Computed values

clean β2(2×4)-reconstructed InAs(001), reaction P2(g) → P2* (adsorption of a growth species), 2.96 nm² cell
functional: r2SCAN+rVV10
remark: not checked against measurements
E_ads (negative for exothermic adsorption): -1.11 eV

atomic S on the Ni-terminated δ-Ni2Si(100) surface, axes b < a < c, 1.9 S atoms/nm², most stable site
functional: rev-vdW-DF2
remark: this method missed its lab check on pure metals; the clean slab may be magnetic
ΔE_ads for H2S(g) + * → S* + H2(g) (negative if exothermic): -1.55 eV